Simulation summary

PBE predicts that an isolated sheet of Se4 Sn1 Ta1 has a density of states within about 0.2 eV of the Fermi level of 0.571 states/eV per atom.